Computed values

r2SCAN gives an O atom (bonded to 1 In, 1 Ga and 1 Zn; 3.19 Å from the defect) at an O vacancy holding one H (charge +1; as H on metal; the missing O was bonded to 2 In, 1 Ga and 1 Zn; nearest metals In at 2.1 Å, In at 2.2 Å, Ga at 2.2 Å, Zn at 2.6 Å and Zn at 3.6 Å) in a-In–Ga–Zn–O with cation ratio In:Ga:Zn = 1:3:2 (remark: such values missed their lab check; a learned potential made the glass) a quadrupole coupling C_Q of ¹⁷O of 4.81 MHz and a field-gradient asymmetry η of 0.76.

ωB97M-V//r2SCAN+rVV10 predicts that the reaction SiHCl3(g) + H* → SiHCl2* + HCl(g) (exchange with a surface group; the two bonds swap partners) at a surface Ge atom next to Ge on Si(001)-(2×1):H (lateral cell area of 2.36 nm²) (remark: not checked against measurements) has an activation barrier (from the adsorbed state) of 2.01 eV, a transition-state energy (relative to the separated reactants) of 1.62 eV, a reverse barrier (from the adsorbed products) of 1.41 eV and an overall barrier (largest rise from any state to a later one, desorption included) of 2.01 eV.

LAK on r2SCAN geometries predicts that a Ga atom (bonded to 4 O; 3.03 Å from the defect) at an O vacancy holding one H (charge -1; as H on metal; the missing O was bonded to 2 In and 1 Ga; nearest metals Ga at 1.8 Å, In at 2.2 Å, Zn at 2.7 Å, Ga at 3.0 Å and In at 3.2 Å) in low-density non-crystalline InGaZnO4 (mass density 4.75 g/cm³) (remark: such values missed their lab check; a learned potential made the glass; it may ionize in a larger cell; metals trap two of the electrons, and in HSE06 such forms are almost never as stable as charge +1) has a quadrupole coupling C_Q of ⁷¹Ga of 15.3 MHz.

r2SCAN+rVV10 on rev-vdW-DF2 geometries gives one Cr atom on a perfect, vacancy-free 1H-TaS2 ML sheet (freestanding) (remark: not checked against measurements; assumes that the spin changes freely; noisy, as this method makes the sheet falsely magnetic) a barrier to pass through the sheet from where it lands of 3.73 eV.

PBEsol predicts that the band of the Si-O stretch of OH bonded to Si (mixed with the motion of the slab's own bonds; the higher in wavenumber of 2 such; one mode per cell) at the reacting site after the step O-H* + Mo(NtBu)2(NMe2)2 → O-Mo(NtBu)2(NMe2)* + HNMe2 on α-cristobalite SiO2(101) with 4.9 single silanols per nm² (1.6 nm² cell) (remark: such values missed their lab check in r2SCAN+rVV10; the product may have lower forms) has a harmonic wavenumber of 938 cm-1.

r2SCAN with spin–orbit coupling predicts that δ-TaN (Fm-3m) (r2SCAN structure) (remark: the lattice has imaginary phonons at 295 K in one or more functionals) has a product ρλ of resistivity and mean free path (constant mean free path) of 4.92 ×10⁻¹⁶ Ω m².

r2SCAN+rVV10 predicts that wurtzite-structure Al0.67Sc0.33N with 16.7% of its cation sites occupied by La ((0001) film, εxx = εyy = -1%, single SQS cell (Al24Sc16La8N48)) (remark: not checked against measurements) has a lattice constant a of 3.383 Å and a lattice constant c of 5.218 Å.

harmonic transition-state theory on optB88-vdW//rev-vdW-DF2 predicts that splitting of chemisorbed SiH2Cl2 into adsorbed SiHCl2 and a hydrogen adatom on Si-terminated CoSi2(111) (remark: the same calculation in rev-vdW-DF2 missed its lab check on barriers; the saddle is mainly another motion than the bond's breaking) has a log10 of the forward rate constant in s⁻¹ (200 °C) of 8.2, a log10 of the forward rate constant in s⁻¹ (300 °C) of 8.9, a log10 of the forward rate constant in s⁻¹ (400 °C) of 9.4, a log10 of the backward rate constant in s⁻¹ (300 °C, per site at unit coverages) of 1.9 and a log10 of the reaction probability per collision from the gas (300 °C) of -3.3.

r2SCAN-D4/SMD//B3LYP-D4 gives the aqueous-phase scission of the Si-C linkage by OH⁻ in the SiF3-CH3 cluster representing an organosilicate low-κ dielectric (1 further explicit water, etchant at 1 mol/L, associative path) (remark: this method missed its lab check; with so few waters the separated reactants lie too high, so the etchant seems too reactive) a Gibbs energy of the reactant complex relative to the separated reactants (25 °C) of 27.4 kJ/mol, a Gibbs energy of the first transition state relative to the separated reactants (Si-O forms and H transfer, 25 °C) of 30.3 kJ/mol, a Gibbs energy of the intermediate relative to the separated reactants (adduct, 25 °C) of -70.0 kJ/mol, a Gibbs energy of the second transition state relative to the separated reactants (Si-O forms, Si-C breaks and H transfer, 25 °C) of 59.8 kJ/mol and a Gibbs energy of the product complex relative to the separated reactants (25 °C) of -177.6 kJ/mol.

transition-state theory on r2SCAN+rVV10 predicts that MoCl5 adsorbed on a full inhibitor layer of acetic acid (bound by AcOH + OH* → C2H3O2* + H2O; 6.7 per nm²) on amorphous HfO2 with 6.7×10¹⁴ OH/cm² (1.19 nm² slab cell, gas phase at 10 Pa) (remark: not checked against measurements; one patch of a glass that a learned potential made; with estimated vibrations) has a log10 of the equilibrium fractional coverage by the intact molecule, ignoring reactions (400 °C) of -5.2.

PBEsol on rescaled r2SCAN geometries predicts that a freestanding 0.74 nm thick membrane with (100) surface orientation, made of RhAl (Pm-3m) (5 atomic planes, both outermost planes Al, [011] transport at 300 K) (remark: not checked against measurements; functionals differ widely on its moments) has a ballistic conductance per width of 7.04 G₀/nm, a ballistic conductance per cross-sectional area of 0.734 ×10¹⁵ S/m², a ratio to the bulk's ballistic conductance per area of 1.74 and a ratio to the bulk's conductivity (at the same constant relaxation time) of 0.916.

RPBE + dilute-defect thermodynamics gives off-center La on the Si site in LaSi2 (I4_1/amd) (remark: not checked against measurements) an effective formation energy at low temperature (stoichiometric crystal) of 5.54 eV.

a collision-limit estimate on CCSD(T)//PBE0-D3(BJ) gives the gas-phase reaction CH3Cl → CH2Cl + H (remark: not checked against measurements) a log10 of an upper bound on the high-pressure rate constant in s⁻¹ (200 °C) of -28.5, a log10 of an upper bound on the high-pressure rate constant in s⁻¹ (300 °C) of -20.4 and a log10 of an upper bound on the high-pressure rate constant in s⁻¹ (400 °C) of -14.7.

r2SCAN+rVV10 predicts that zirconium at the coincidence interface joining Cu(111) to a graphene bilayer (most stable site, one solute atom per 0.66 nm², matched at 12:13 surface cells, rotated by 16.1°, graphene strained by -1.5% and -1.5%) (remark: an idealized interface, with no sites tried inside the graphene) has a shortest Zr-C distance from the solute of 2.65 Å, a shortest Zr-Cu distance from the solute of 2.70 Å, a Bader charge of the Zr solute of 1.55 e, a Hirshfeld magnetic moment of the Zr solute of 0.00 μB and a Voronoi volume of the Zr solute of 15.0 Å³.

PBEsol gives substitutional magnesium on the tantalum site in cubic TaC (remark: not checked against measurements) an isotropic principal value of the elastic dipole (positive if it expands the crystal) of -0.4 eV.

one-shot HSE06 on r2SCAN+rVV10 orbitals and geometries gives an unsupported (001) nanosheet comprising 6 cationic layers of orthorhombic Pca21-Hf0.5Zr0.5O2 (after uptake of 2 H2O on each of the two surfaces of a 26 Å² cell, polar axis [001], Hf and Zr occupying alternate planes, face polarity assigned from the original cut) (remark: not checked against measurements) an energy of the crystal that it was cut from relative to the bulk monoclinic (P21/c) phase of 66.7 meV per cation.

RPBE//r2SCAN+rVV10 gives the reaction Hf(NMe2)3* → Hf(NMe2)2* + NMe2* (further dissociation; following Hf(NMe2)4 → Hf(NMe2)3* + NMe2*; the grafted Hf is bonded to three O of the surface) on bare (-111) surface of monoclinic ZrO2 (lateral cell area of 1.33 nm²) (remark: not checked against measurements) a reaction energy of 1.70 eV.

optB88-vdW//rev-vdW-DF2 gives SiHI2 adsorbed on Si-terminated tetragonal WSi2(112) (remark: the same calculation in rev-vdW-DF2 missed its lab check; some starts fell apart, so it may be short-lived) a formation energy (against HI(g), SiH4(g) and H2(g)) of -2.80 eV.

r2SCAN+rVV10//rev-vdW-DF2 predicts that the dissociation step C2(a) → 2 C(a) on TaSi2(10-12) with an outermost Si layer (remark: not checked against measurements; the surface itself rearranges) has a reaction energy (each species adsorbed separately) of 0.42 eV.

r2SCAN+rVV10 predicts that perovskite CaTiO3 with 1 Sc and 1 Ta both substituting for Ti per 8 formula units (minimum-energy configuration among those sampled, fully optimized, P1 symmetry, a ≤ b ≤ c in pseudocubic notation) (remark: not checked against measurements; the cell is polar, so this may be a frozen ferroelectric's response; includes local shifts around the defects) has an ionic polarization from formal charges of 7.3 μC/cm².

DD-PBE0 on HSE06 geometries predicts that substitutional copper in Si-I (charge -2, spin 1/2, about Cs symmetry, nucleus: Cu with 4 Si at 2.27 to 2.31 Å, part of the defect, 2.31 Å from the atom with the most spin) (remark: not checked against measurements) has a quadrupole coupling eQVzz/h of ⁶³Cu of -45.3 MHz.

transition-state theory on rev-vdW-DF2//r2SCAN+rVV10 gives MoO2Cl2 adsorbed on a full inhibitor layer of bis(dimethylamino)dimethylsilane (bound by SiMe2(NMe2)2 + H* → SiC4H12N* + C2H7N; 1.8 per nm²), less one molecule per cell, on amorphous Al2O3 with 7.2×10¹⁴ OH/cm² (1.11 nm² slab cell, gas phase at 10 Pa) (remark: not checked against measurements; one patch of a glass that a learned potential made; the slab has a lower form; with estimated vibrations) a log10 of the equilibrium fractional coverage by the intact molecule, ignoring reactions (400 °C) of -4.5.

LAK on r2SCAN geometries gives an O atom (bonded to 2 In and 2 Zn; 3.50 Å from the defect) at an O vacancy holding one H (charge +1; as H on metal; the missing O was bonded to 4 In; nearest metals In at 2.1 Å, In at 2.2 Å, In at 2.2 Å, In at 2.4 Å and Zn at 3.5 Å) in a-InZnO (In:Zn = 1:1) (remark: such values missed their lab check; a learned potential made the glass) a quadrupole coupling C_Q of ¹⁷O of -4.02 MHz.

LAK + Boltzmann transport with a constant mean free path predicts that Na (P6_3/mmc) (r2SCAN-optimized geometry) (remark: the same calculation in r2SCAN missed its lab check) has an apparent carrier density from the size of the mean Hall coefficient at 295 K of 2.65 ×10²² cm⁻³ and a Hall mobility at 295 K per nm of mean free path of 1.65 cm²/(V s).